Formula & Space group & Functional & Result \\
\hline
Cs$_2$MgBr$_3$Cl & #71 & r2SCAN+rVV10 & electron density-of-states effective mass 0.38 mₑ; conduction-band effective DOS at room temperature 6e+18 cm^-3; energy distance from the lowest conduction band to the next 0.94 eV; hole mass 7.7 mₑ; m$_h$* (DOS) 14 mₑ; effective density of states in the valence band at room temperature 1.3e+21 cm^-3 \\
imiterite (Ag$_2$HgS$_2$) & - & r²SCAN & B/G ratio 4.51; longitudinal sound velocity 3.19 km s⁻¹; S-wave velocity V$_S$ 1.32 km s⁻¹; Debye velocity 1.49 km s⁻¹; T$_D$ 162 K; amorphous limit of the lattice thermal conductivity 0.43 W/(m·K) \\
Sc4Co3Pt & R-3m & r²SCAN & logarithmic volume derivative of the magnetic moment 1.67; bulk modulus B 113 GPa \\
KLiTiS$_3$ & #15 & r²SCAN & atomic volume 22.1 Å³ per atom \\
Na$_2$BaCaBr$_6$ & #146 & r2SCAN+rVV10 & electron eff. mass (ab plane) 0.37 mₑ; effective electron mass in the c direction 0.38 mₑ \\
C$_{12}$H$_{22}$Br$_2$ & #15 & r2SCAN+rVV10 & per-atom electron population of the occupied C(2p) states 3.2; per-atom electron population of the occupied H(1s) states 0.7; centre of gravity of the occupied H 1s states with respect to the top of the valence band -4.86 eV; per-atom electron population of the occupied Br(4p) states 5.2; centre of gravity of the occupied Br 4p states with respect to the top of the valence band -1.77 eV \\
Pd$_2$Ag$_2$AuIn$_2$ & #12 & r²SCAN & In-site V$_{zz}$ 1.93 ×10²¹ V/m²; In quadrupolar asymmetry parameter η$_Q$ 0.31; magnitude of C$_Q$(In) 35.9 MHz; maximum indium nuclear quadrupole resonance (NQR) frequency 5.95 MHz \\
ZrNiRhZn & #216 & r²SCAN & per-atom electron population of the occupied Zn(3d) states 10; mean energy of the filled zinc 3d states measured from the Fermi level -7.24 eV \\
RbMnAuS$_2$ & #67 & r2SCAN+rVV10 & m$_h$* along a 0.38 mₑ; c-axis hole mass m$_h$,c 2.0 mₑ; hole eff. mass (b direction) 3.5 mₑ \\
Mn2Ni3Ir3 & Pmmm & r²SCAN & manganese site moment 3.33 Bohr magnetons \\
Rb$_3$La$_2$SmS$_6$ & #12 & r2SCAN+rVV10 & splitting of the top two valence bands 0.00 eV \\
C$_{14}$H$_{12}$N$_2$O$_8$ & #2 & r2SCAN+rVV10 & shortest H–O distance 0.99 angstrom; shortest H–N distance 1.06 angstrom; shortest C–H distance 1.08 angstrom; shortest C–O distance 1.21 angstrom; closest C–C contact distance 1.38 angstrom \\
LaAuZnGe$_2$ & #119 & r²SCAN & average volume of lanthanum atoms by Bader partitioning 22.6 Å³; average volume of gold atoms by Bader partitioning 23.5 Å³; average volume of zinc atoms by Bader partitioning 15.2 Å³; average volume of germanium atoms by Bader partitioning 20.1 Å³ \\
Ba$_2$Ti$_3$Se$_8$ & #12 & r2SCAN+rVV10 & shortest Ti–Se distance 2.49 angstrom; shortest Ba–Se distance 3.16 angstrom \\
Ag$_2$TiF$_6$ & #136 & r2SCAN shifted to the HSE06 gap & ordinary-ray index of refraction at a wavelength of 589 nm 1.68; n (E ∥ c, λ = 589 nm) 1.69 \\
Ni$_2$Pd$_8$Ag & #12 & r²SCAN & per-atom electron population of the occupied Ni(3d) states 8.6; mean energy of the filled nickel 3d states measured from the Fermi level -2.35 eV; per-atom electron population of the occupied Pd(4d) states 9.3; mean energy of the filled palladium 4d states measured from the Fermi level -2.58 eV; per-atom electron population of the occupied Ag(4d) states 9.8; mean energy of the filled silver 4d states measured from the Fermi level -4.33 eV \\
Y$_3$CuAg & #63 & r²SCAN & magnetic moment 0.00 Bohr magnetons per atom \\
Ca$_2$Sb$_2$O$_6$(O$_2$) & #2 & r²SCAN & magnitude of C$_Q$(Sb) 153 MHz; maximum antimony nuclear quadrupole resonance (NQR) frequency 44.4 MHz \\
W$_4$SiB & #124 & r²SCAN & ⟨q$_{Bader}$⟩(W) 0.43 e; ⟨q$_{Bader}$⟩(Si) -0.66 e; ⟨q$_{Bader}$⟩(B) -1.06 e \\
Ni5RhPt4 & P4/mmm & r²SCAN & rhodium site moment 0.99 Bohr magnetons \\
KTl2RhCl6 & No. 14 & r2SCAN+rVV10 & centre of gravity of the occupied Rh 4d states with respect to the top of the valence band -2.28 eV; per-atom electron population of the occupied Cl(3p) states 5.4; centre of gravity of the occupied Cl 3p states with respect to the top of the valence band -2.67 eV \\
PdCrTe$_3$ & #148 & r²SCAN & bulk modulus B$_0$ 64 GPa \\
Sr2MgPd3Ga4 & P-4m2 & r²SCAN & Fermi-level DOS projected onto Sr 4d orbitals (per eV per Sr atom) 0.60; Fermi-level DOS projected onto Pd 4d orbitals (per eV per Pd atom) 0.26; Fermi-level DOS projected onto Ga 4s orbitals (per eV per Ga atom) 0.059; Fermi-level DOS projected onto Ga 4p orbitals (per eV per Ga atom) 0.77 \\
NaGaS$_2$ & #122 & r²SCAN & magnitude of C$_Q$(Ga) 13.1 MHz; maximum gallium nuclear quadrupole resonance (NQR) frequency 6.53 MHz; S-site V$_{zz}$ 9.84 ×10²¹ V/m²; S quadrupolar asymmetry parameter η$_Q$ 0.93; magnitude of C$_Q$(S) 16.5 MHz; maximum sulfur nuclear quadrupole resonance (NQR) frequency 9.37 MHz \\